Calculated properties

Crystal & Symmetry & System & Functional & Remark & Result \\
\hline
SnCSi$_2$O$_8$ & C2 & -0.75% (001) biaxial strain & LDA & doubtful: it includes the strain energy of another functional's geometry & strain energy -2.780 meV/atom \\
Mn2CoNi & P4/mmm & - & MEAM (force field) & doubtful: it relaxed to a cell whose proportions differ from the given one's by over 8% & lowest optical phonon frequency at Γ (imaginary shown as negative) 175.4 cm-1 \\
In3GaSe4 & P3m1 & +2% biaxial strain in the (0001) plane, other dimensions held & PBE+D3(BJ) & doubtful: the gap is so narrow that the bands may be crossed or inverted & calculated minimum direct band gap 0.114 eV \\
VSnS$_4$ & - & two-dimensional (2D) nanosheet & HSE06 & - & magnetic moment per atom 0.17 μ_B/atom \\
TaNbO5 & Pm & - & PBEsol & doubtful & directionally averaged hole effective mass (harmonic mean) 2.191 m_0 \\
Pb$_2$BiVO$_6$ & P4/mmm & - & HSE06 & not the ground state & calculated E$_g$ 0.00 eV \\
MgIn$_2$SnO$_6$ & P-6m2 & - & MACE-MPA-0 (machine-learned potential) & - & cell volume per atom 13.2 Å³/atom \\
Fe2Co3Ni3 & P-4m2 & +1% biaxial strain in the (001) plane, other dimensions held & LDA & - & DOS near E$_F$ (about ±0.2 eV) 0.829 states/eV per atom; spin polarization near the Fermi level -36.11 %; maximum site-projected spin moment 2.604 μ_B; strain energy 3.072 meV/atom; average in-plane stress (tensile positive) 5.041 GPa \\